Computed values

compound, space group, method, remark, energy of mixing from MgRh2O4 and CaRh2O4 in the Fd-3m structure [meV/atom]
CaMgRh4O8, F-43m, AM05, doubtful: it includes the strain energy of another functional's geometry, 14.29